First-principles data

r2SCAN+D3(BJ) gives Al₂GaIn₇P₆As₄ [C2] (remark: doubtful: it includes the strain energy of another functional's geometry) an alloy formation enthalpy from the I-4m2 parent compounds In₄AlP₃As₂ and Ga₄AlP₃As₂ of 5.582 meV/atom.